CsCl-type RuSi (Pm3̄m) was studied in DFT (LDA), where its D(E) averaged from about 0.4 eV below to about 0.4 eV above EF equals 0.165 states/eV per atom. Within hybrid DFT (HSE06), the point defect Zn_{Ga} in Ca₂Cu₃Ga₂ (C2/m) (1 out of 8) is found to have a D(E) averaged from about 0.4 eV below to about 0.4 eV above EF of 0.351 states/eV per atom. Within rMS-RPBEl, Co₃NiCu₄ (P3m1) is found to have a D(E) averaged from about 0.4 eV below to about 0.4 eV above EF of 0.706 states/eV per atom, an electron spin polarization in an energy window around EF of -54.58 % and a largest local magnetic moment (spin contribution) of 1.844 μ_B. The point defect Br_{Se} (site 3 of 5) in NbMo₃S₃Se₅ (Cm) (1 out of 10) was studied in HSE06+D3(BJ), where its D(E) averaged from about 0.4 eV below to about 0.4 eV above EF equals 0.158 states/eV per atom.